When LiMgHf2Rh4 in R-3m is calculated with r²SCAN, the ωp is 4.81 eV, the square root of the mean-square Fermi velocity is 6.37 ×10⁵ m/s, the resistivity–mean free path product (ρλ) is 14.7 ×10⁻¹⁶ Ω m², the ħω_p,min is 4.79 eV, the largest intraband plasma frequency is 4.82 eV and the ρ × λ (best axis) is 14.7 ×10⁻¹⁶ Ω m².